With ωB97M-V/SMD//B3LYP-D4, we obtain for the intermediate in the aqueous cleavage of the Al-Sb bond of AlCl2(H2O)-SbH2 (a cluster model of AlSb) by H3PO4 (3 further explicit waters, etchant at 1 mol/L, a path on which the metal first binds the new group; at this point: with the bond whole and a new group other than water on the metal) an Al-Sb Wiberg bond order (bond to the leaving group) of 0.91, an IAO partial charge of the central Al of 0.89 e and an IAO charge on the leaving Sb of -0.02 e.